{"compound": "Ti diffusion along the coincidence interface of Ru(0001) with two sheets of graphene", "system": "matched at 13:16 surface cells, rotated by 13.9°, graphene strained by -1% and -1%", "method": "r²SCAN+rVV10", "remark": "the same calculation in r2SCAN missed its lab check; an idealized interface", "E_segr vs the solute in its ground-state site in bulk Ru (<0 = bound) [eV]": -0.93}
{"compound": "gaseous TeMe(NiPr2)", "system": "name: (diisopropylamido)(methyl)tellurium", "method": "binary-encounter-Bethe (BEB) theory on G0W0 levels//ωB97X-D3(BJ)", "remark": "this method missed its lab check", "maximum total EI cross section [Å²]": 29.6}
{"compound": "a-InGaZnO (In:Ga:Zn = 4:2:3)", "system": "In atom (bonded to 5 O; to 6 O without the defect; 2.75 Å from the defect) at an O vacancy holding one H (charge -1; as H on metal; the missing O was bonded to 3 In and 1 Zn; nearest metals In at 2.0 Å, In at 2.0 Å, Zn at 2.3 Å, In at 2.7 Å and Zn at 3.2 Å)", "method": "r2SCAN meta-GGA", "remark": "not checked against measurements; a learned potential made the glass; it may ionize in a larger cell; metals trap two of the electrons, and in HSE06 such forms are almost never as stable as charge +1; without the cell's charged background, about 0.2 eV higher per unit of positive charge; with the core hole its sign may differ", "In 1s XPS binding energy shift (initial-state approximation) referenced to the mean of all In sites in the defect-free film [eV]": -0.01, "initial-state indium 1s core-electron binding energy minus that of the same atom without the defect [eV]": 0.21}
{"compound": "beta-Ga₂O₃", "system": "defect pair of carbon at the oxygen position and lithium at the gallium position, charge +2, at a 6-fold site of Ga, 3-fold site of O and a 4-fold site of O, C1 symmetry", "method": "RPBE at r²SCAN's lattice", "remark": "the structure may be metastable in r2SCAN", "average distance between the defect C atom and 2 neighboring O atoms [Å]": 1.303, "average distance between the defect Li atom and 2 neighboring O atoms [Å]": 1.825}
{"compound": "non-crystalline Al₂SiO₅", "system": "one Ne atom, at one cell's bottleneck, in a ring of 4 Al, 2 Si and 6 O atoms, centred 1.43 Å from the nearest atom of the undisturbed glass, closest contact Ne to O 2.23 Å", "method": "PBE0-D3(BJ) on r²SCAN+rVV10 geometries", "remark": "not checked against measurements; a learned potential made the glass; counted from a lower form of the glass", "Ea for diffusion (highest transition state on the easiest route through the glass vs. the most stable site) [eV]": 1.80}
{"compound": "single In adatom at an A step (with a square microfacet) of Hf(0001)", "method": "transition-state theory on RPBE with PBEsol's prefactor", "remark": "the same calculation in r2SCAN+rVV10 missed its lab check on barriers; the program warned about an electronic state; the slab's magnetism may be an artefact", "step-edge diffusion hop rate per path along the lower side of the step at 25 °C [s⁻¹]": 5.7e+06, "step-edge diffusion hop rate per path along the lower side of the step at 100 °C [s⁻¹]": 7.9e+07, "step-edge diffusion hop rate per path along the lower side of the step at 250 °C [s⁻¹]": 1.6e+09, "step-edge diffusion hop rate per path along the lower side of the step at 400 °C [s⁻¹]": 8.4e+09}
{"compound": "VN", "space_group": "Fm3̄m", "system": "in shear on (111) along [11-2], other stresses relaxed", "method": "GGA-PBEsol", "remark": "in r2SCAN the structure is unstable, or nearly so, even before it's strained", "shear stress based on instantaneous area at a shear strain γ of 1.4% [GPa]": 2.81, "shear stress based on instantaneous area at a shear strain γ of 3.5% [GPa]": 6.90, "shear stress based on instantaneous area at a shear strain γ of 7% [GPa]": 13.1, "shear stress based on instantaneous area at a shear strain γ of 10.5% [GPa]": 17.2, "shear stress based on instantaneous area at a shear strain γ of 14% [GPa]": 20.5, "shear stress based on instantaneous area at a shear strain γ of 17.5% [GPa]": 24.9}
{"compound": "O-deficient site (V_O) with added N close to the a-Al₂O₃/a-InGaZnO₄ interface", "system": "1.2 Å into the amorphous Al2O3 from interface 1", "method": "HSE06 hybrid DFT", "remark": "one site in one model; includes a wider rearrangement of the stack; a lower state of another sort isn't counted; a lower structure may be missing; the passivant doesn't stay bonded at the defect; an unsure charge correction; not checked against measurements", "Eb(N) at EF = EV of a-InGaZnO₄ (vs. free N atom, Eb > 0 means bound) [eV]": 5.43}
{"compound": "one Cl atom on free-standing monolayer H-phase WSe₂ with the closest cross-face pair of Se vacancies", "system": "where it lands", "method": "r²SCAN+rVV10", "d⊥ from the sheet midplane [Å]": 1.72, "q_Bader(Cl) [e]": -0.57, "Cl magnetic moment integrated in the PAW sphere [μ_B]": 0.00, "shortest distance between the guest Cl and the W atoms of the sheet [Å]": 2.44, "greatest distance by which a membrane atom is displaced [Å]": 0.25, "total spin magnetic moment [μ_B]": 1}
{"compound": "a-InGaZnO (In:Ga:Zn = 1:2:1)", "system": "H atom (neighbours Ga at 1.60 Å (which has 3 O), Zn at 1.66 Å (3 O); nearest O at 2.47 and 2.75 Å; H at 2.23 Å) at an O vacancy holding two H (charge 0; as two H on metals; the missing O was bonded to 2 Ga and 1 Zn; nearest metals Zn at 1.7 Å, Ga at 1.9 Å, Ga at 2.1 Å, Ga at 3.1 Å and Zn at 3.3 Å)", "method": "r2SCAN meta-GGA", "remark": "such values missed their lab check, which had only other elements; a learned potential made the glass", "²H quadrupole coupling constant C_Q [MHz]": 0.100, "asymmetry parameter of the nuclear quadrupole interaction": 0.17}
{"compound": "SnF4(001)", "system": "reaction Sn* + 4 F* + PEt3(g) → Sn vacancy + SnF4(PEt3)(g) at a top Sn atom (originally bonded to 6 F), 1.65 nm² cell", "method": "RPBE//r²SCAN+rVV10", "remark": "not checked against measurements", "ΔE_rxn per atom removed (overall reaction) [eV]": 0.35}
{"compound": "bromellite (BeO)", "system": "chromium interstitial migration, path: the lowest for long-range travel within one plane, charge +3", "method": "r2SCAN meta-GGA", "remark": "a rival form or path lies close; the supercell may bias an open shell's anisotropy; not checked against measurements", "minimum eigenvalue of ΔPij = Pij(saddle) − ⟨Pij(ground state)⟩, averaged over orientations, P being the elastic dipole tensor (positive for expansion) [eV]": -8.6, "middle principal value of the elastic dipole difference between the transition state and the orientational average of the ground state, positive for expansion [eV]": 1.3, "largest principal value of the saddle-point elastic dipole tensor relative to the orientationally averaged ground-state dipole tensor (positive for lattice expansion) [eV]": 4.7}